Calculated properties

compound & symmetry & case & functional & D(E) averaged from about 0.2 eV below to about 0.2 eV above E$_F$ [states/eV per atom] \\
\hline
LaSi (lanthanum monosilicide) & Cmcm, #63 & (100) surface plane, 6.9 Å thick film & DFT (r2SCAN) & 0.722 \\